According to HSE06 + Boltzmann transport with a constant relaxation time, the La-Rh compound La₄Rh₃ in I4̄3d (after r2SCAN structural relaxation) (remark: the same calculation in r2SCAN missed its lab check on Hall coefficients for a constant mean free path) has a normal Hall coefficient at 295 K (low field, negative for n-type conduction) of -1.07 ×10⁻¹⁰ m³/C. At the LAK on r2SCAN geometries level, a Ga atom (bonded to 5 O at 1.87 to 2.12 Å) in In-Ga-Zn oxide (amorphous, 3:2:1 metal atomic ratio) (melt-quench model no. 1, without defects) (remark: such values missed their lab check; a learned potential made the glass) shows a ⁷¹Ga quadrupole coupling C_Q (eQV_zz/h) of -14.8 MHz. According to r2SCAN+rVV10, the 16-formula-unit anatase TiO₂ cell containing 2 Y_Ti and 1 oxygen vacancy (V_O) (most stable configuration found, fully relaxed cell, P1 symmetry, ideal anatase axes with a ≤ b) (remark: not checked against measurements; the anatase cell is probably only metastable; functionals disagree on whether it's polar; includes local shifts around the defects) has an avg. Ti polar shift ∥ a of 0.007 Å, an average polar shift of Ti in the b direction of 0.009 Å and a mean polar off-centring of titanium along the c axis of 0.012 Å. According to r2SCAN on r2SCAN+rVV10 geometries, intact adsorbed H2S on dried amorphous SiO₂ substrate with exposed, strained silicon sites and 1.4 × 10¹⁴ free OH groups per cm² (0.69 nm⁻² coverage) (remark: one small patch, and a learned potential made the glass; the surface is metastable, as it has a lower form) has a ΔE_vac relative to the adsorbate-free surface of -0.67 eV. At the DFT-r2SCAN level, a near-interface oxygen vacancy at SiO₂/4H-SiC(112̄0) (4.7 Å into the amorphous SiO2 from interface 2, at a site bonded to 2 Si, Fermi level at the VBM of 4H-SiC, against O2 molecules) (remark: one site in one model; not converged with the cell's size; not checked against measurements) shows a formation energy, charge state +2 of 4.77 eV. According to DFT-r2SCAN, an O atom (neighbours Ga at 1.88 Å (which has 5 O), Zn at 1.96 Å (4 O), In at 2.18 Å (5 O); 2.68 Å from the defect) at interstitial H (charge -1; as H on metal; nearest metals In at 1.9 Å, In at 1.9 Å, Ga at 2.8 Å, Ga at 2.8 Å and Zn at 3.2 Å) in non-crystalline InGaZnO₄ (remark: such values missed their lab check; a learned potential made the glass; usually not the lowest form at this charge; includes a lasting rearrangement of the glass) has an oxygen-17 quadrupolar coupling C_Q of 3.51 MHz and a η_Q of 0.24. At the DFT-PBEsol level, B substituting for Si at the coincidence interface of Si-terminated NiSi2(111) with Ti-terminated TiN(111) (0.88 nm² of interface per solute atom, surface cell ratio 7:12, relative rotation 10.9°, residual TiN strain -2.8% / -2.8%) (remark: not checked against measurements; an idealized interface, with no sites tried inside the TiN) shows an impurity segregation energy at the most favourable site with respect to a substitutional lattice site in bulk NiSi₂ (negative = exothermic) of -0.80 eV. According to RPBE on rescaled rev-vdW-DF2 geometries, a single W-for-Si substitution 0.6 Å beneath the terminating Ni layer of δ-Ni₂Si(100) (lattice parameters b < a < c) (remark: the same calculation in rev-vdW-DF2 missed its lab check on pure metals; reference state: metastable, as a structure with a displaced host atom lies lower) has an E_segr from a like site at 3.5 Å depth to this site (negative if exothermic) of -0.09 eV. According to r2SCAN-D4//ωB97X-D3(BJ), the gas-phase dissociation SnF4(OMe2) → SnF4 + Me2O (remark: not checked against measurements) has a bond dissociation energy at 0 K of 0.94 eV. According to DFT-r2SCAN, interstitial F in a heterostructure of amorphous Al₂O₃ between TaN(001) electrodes carrying 4.8 extra O per square nanometre (2.0 angstrom from the electrode's outer atomic plane at interface no. 1, 8.0×10¹³ per square centimetre) (remark: one site in one model; not checked against measurements) has a defect formation energy at the electrode Fermi level, referenced to F₂ molecules of -3.24 eV. According to r2SCAN + Landauer transport, Si substituting for Co at the Σ9 (221)[1-10] symmetric tilt grain boundary in fluorite CoSi2 (2.36 solute atoms per nm²) (remark: this method missed its lab check on pure metals' clean boundaries; may not be converged) has a ΔRA relative to the clean boundary of 0.31 fΩ m², a specific resistance (resistance × area) of 2.29 fΩ m², a mean reflection coefficient for electrons of 65.0 % and a Landauer–Büttiker conductance per unit area of 0.2839 ×10¹⁵ S/m². According to DFT-r2SCAN, GaAs:Be (F-43m, N_Be = 3.4×10²⁰ cm⁻³, 1.56% of Ga sites) (neutral dopants in a periodic supercell, undoped r2SCAN lattice parameters, without SOC) (remark: not checked against measurements) has a number of mobile holes per impurity atom of 1. At the DFT-HSE06 level, an O atom (bonded to 1 Si at 1.67 Å and 3 Al at 1.94 to 2.19 Å; 0.8 Å into the amorphous Al2O3 from the interface at the Si face (0001) of 4H-SiC) in a stack of Al₂O₃/4H-SiC(0001) interface (remark: one small model of the interface) shows an IAO partial charge on O in the ground state of -0.84 e. At the HSE06 ΔSCF on r2SCAN+rVV10 geometries level, a C atom (in C2H6GaO; bonded to 2 H, C and Ga) of the adsorbed product of the step O-GaEt2* + H2O → O-GaEt(OH)* + C2H6 (earlier: GaEt3 binds at O-H and loses Et as C2H6) on hydroxyl-terminated wurtzite ZnO(0001) with bridging OH at a surface density of 5.6 nm⁻² (0.92 nm⁻² coverage) (remark: its lab check passed, but had no case like this; the slab has an unscreened polarization field; the slab's own field lowers the top's lines by roughly 0.2 eV against the substrate's; the product may have lower forms) shows a C 1s binding energy (referenced to the vacuum level of the adsorbate-free surface, calibrated to one measured line) of 287.60 eV. At the r2SCAN+rVV10 level, the reaction SiH2CH3* → SiH2* + CH3* (decomposition of an adsorbed fragment; the group's CH3 moves to a surface Ge atom that is two bonds from its site, and its Si atom bonds to a surface Ge atom that is two bonds from its site) at the two atoms of one dimer (Ge-SiH2CH3 and Ge-H) on otherwise clean silicon (001)-(2×1) surface whose top atomic layer is germanium (cell cross-section 2.36 nm² parallel to the surface) (remark: a structure isn't fully relaxed) shows a ZPE contribution to the activation energy of -0.05 eV. According to LAK ΔSCF on r2SCAN geometries, an O atom (neighbours Ga at 1.95 Å (which has 5 O), In at 2.10 Å (6 O), In at 2.11 Å (6 O); 3.62 Å from the defect) at an O vacancy (charge 0; the missing O was bonded to 2 In and 1 Ga; nearest metals Ga at 1.6 Å, In at 1.9 Å, In at 2.4 Å, Ga at 3.0 Å and Ga at 3.4 Å) in amorphous In-Ga oxide (In:Ga = 1:2) (remark: not checked against measurements; a learned potential made the glass) has an O 1s core-level binding energy shift relative to the O average in the defect-free film of -1.08 eV. At the optB88-vdW//rev-vdW-DF2 level, MoCp(CO)2 adsorbed on Mo(111) (remark: the same calculation in rev-vdW-DF2 missed its lab check) shows a formation energy referenced to solid Mo and gas-phase CH₄, H₂O and H₂ of 5.44 eV. At the r2SCAN+rVV10 level, the band of the bend of SiH bonded to four Si (2 modes per cell) at the reacting site after the step SiH3CH3(g) → SiH2CH3* + H* (at an adatom and the nearest rest atom (bare Si and bare Si)) on clean Si(111)-2×2 with adatoms (1.5 nm² cell) (remark: the product may have lower forms) shows an intensity-weighted ⟨ν̃_harm⟩ of 574 cm^-1 and a ν̃_harm with H replaced by ²H of 422 cm^-1. At the DFT (LDA) level, Al-doped m-HfO₂ (P21/c, 6.25% cation substitution, charge-compensating vacancies at 1.56% of O sites, dopants sequentially filling neighboring cation planes normal to the polar-phase b axis) (Hf₃₀Al₂O₆₃ supercell, zero stress) (remark: not checked against measurements) shows a relative energy (polar Pca2_1 phase = 0) of -48.1 meV per formula unit. At the rev-vdW-DF2 level, adsorbed Si(CH₃)₃(OH) on Ru(0001) shows an adsorption zero-point energy difference, adsorbed minus free state of 0 eV, a net charge of the adsorbed species by Bader analysis of 0.01 e, a work function shift on adsorption at 1 adsorbate per 1.02 nm² of -1.10 eV and a highest harmonic wavenumber of the adsorbate of 3559 cm^-1. At the DFT-r2SCAN level, amorphous indium gallium zinc oxide (In:Ga:Zn = 2:1:3 in atomic ratio) with interstitial hydrogen (total charge -1, r(H–In)₁ = 1.88 Å, r(H–In)₂ = 2.07 Å, r(H···O) = 2.52 Å to the nearest O) (remark: a learned potential made the glass; this method's wavenumbers just missed their lab check) shows a highest-frequency H vibrational mode (harmonic) of 1365 cm^-1 and a q_Bader(H) of -0.45 e. According to r2SCAN+rVV10, the reaction [C4H9S]* + AlCl3 → Cl* + [C4H9S]AlCl2 at a full inhibitor layer of butanethiol (bound by BuSH → C4H9S* + ½ H2; 6.1 per nm²) on bare (111) face of copper (cell footprint 1.48 nm²) has a q_B(reacting Cu, TS) from Bader charge analysis of 0.11 e, a q_B(reacting S, TS) from Bader charge analysis of -0.49 e, a q_B(reacting Al, TS) from Bader charge analysis of 2.42 e and a q_B(reacting Cl, TS) from Bader charge analysis of -0.77 e. According to r2SCAN with HSE06 band edges + a hydrogenic model with r2SCAN's band mass, lithium at an interstitial site in diamond-cubic germanium (at the chemical-potential limit giving the lowest formation energy, Δμ(Li) = -0.6 eV (elemental reference)) (remark: an unsure finite-size correction; a lower state may be missing; not checked against measurements) has a formation energy at the VBM for charge state 0 of 1.01 eV. According to DFT-r2SCAN, an O atom (bonded to 2 In and 1 Ga; 3.87 Å from the defect) at an O vacancy (charge 0; the missing O was bonded to 2 In and 2 Zn; nearest metals In at 1.3 Å, In at 1.8 Å, Zn at 2.3 Å, Zn at 2.7 Å and Ga at 3.5 Å) in In-Ga-Zn oxide (amorphous, 2:1:1 metal atomic ratio) (remark: such values missed their lab check; a learned potential made the glass; includes a lasting rearrangement of the glass) has an oxygen-17 quadrupolar coupling C_Q of 5.69 MHz and a η_Q of 0.13. According to ωB97M-V//ωB97X-D3(BJ), the IrO₂⁻ + OH dissociation channel of gas-phase IrO₂(OH)⁻ (remark: not checked against measurements) has an energy of dissociation at 0 K of 2.29 eV. At the ωB97M-V/SMD//B3LYP-D4 with no outer waters level, aqueous [La(C4H4O6)(H2O)7]⁺ (capped square antiprismatic, singlet, ligand bound by 2 carboxyl O, protonated at alcohol O ×2; ligand, in any protonation state: L-tartrate) shows a smallest Wiberg bond index for carboxy O atoms bound to La of 0.28, a maximum bond order (Wiberg) between La and a coordinated carboxyl O of 0.33, a lowest La–OH2 Wiberg bond index of 0.22 and a largest La–water Wiberg bond order of 0.25. According to PBE0-D3(BJ) on r2SCAN+rVV10 geometries, the reaction Si-O + H2O → Si-OH + H-O of one molecule with one Si-O bond in porous low-k organosilicate glass (SiCOH) with two methyl groups per three Si atoms (simulated as Si₂₇C₁₈O₄₅H₅₄) (one site chosen for a low-lying TS, d(Si–O) = 1.61 Å, ∠Si–O–Si = 148°, 4 O on the attacked Si, 2 Si on the leaving O) (remark: the same calculation in r2SCAN+rVV10 missed its lab check on reaction energies; the glass is a bond-switching model) has an energy of reaction from the separated gas molecule and glass, negative when energetically favored of -0.19 eV. According to PBEsol + Boltzmann transport with a constant mean free path, the yttrium nickel arsenide Y₂Ni₁₂As₇ in P6̄ (after r2SCAN structural relaxation) (remark: not checked against measurements) has a relative resistivity change in a transverse magnetic field (orbital effect, averaged over three axes, B times mean free path of 100 T nm) of 2.5 %, a relative resistivity change in a transverse magnetic field (orbital effect, averaged over three axes, B times mean free path of 1000 T nm) of 81 %, a longitudinal orbital MR (three-axis average, field × mean free path = 100 T nm) of 1.2 % and a longitudinal orbital MR (three-axis average, field × mean free path = 1000 T nm) of 23 %. At the dielectric-dependent r2SCAN hybrid on r2SCAN geometries level, Sn_Si at the Si core of the basal-plane 30° Shockley partial dislocation in carborundum in P6₃mc (4H polytype, Burgers vector 1/3⟨1-100⟩, line along ⟨11-20⟩, glide plane (0001), core structure: glide set, with its core atoms paired along the line, one defect per 12.3 Å of line) (remark: the same calculation in r2SCAN missed its lab check in Si) shows a binding energy to the dislocation in charge state 0 (positive = attractive) of 0.63 eV. At the B2GP-PLYP-D3(BJ)//ωB97X-D3(BJ) level, the gas-phase dissociative electron attachment e⁻ + IrBr(CO)2 → Ir(CO)2⁻ + Br (remark: not checked against measurements) shows a thermodynamic threshold energy at 0 K of 1.12 eV. At the r2SCAN (VASP) level, bismuth replacing arsenic at the intrinsic stacking fault on the (111) plane in indium(III) arsenide in F4̄3m (charge state 0, relative to its bulk site) (remark: not checked against measurements) shows a relative energy of the site in a hexagonally stacked layer 0.4 Å from the fault centre towards the anion-terminated face of -0.007 eV, a relative energy of the site with local hexagonal stacking 3.1 Å from the fault midplane on the cation-face side of -0.007 eV, a site energy at 4.0 Å from the fault center toward the anion face (cubic stacking) of 0.000 eV and a site energy at 11.1 Å from the fault center toward the anion face (cubic stacking) of 0.000 eV. According to B2GP-PLYP-D3(BJ)//ωB97X-D3(BJ), the gas-phase dissociation ZnEt(CF3) → ZnEt + CF3 (remark: not checked against measurements) has a bond dissociation energy at 0 K of 3.09 eV.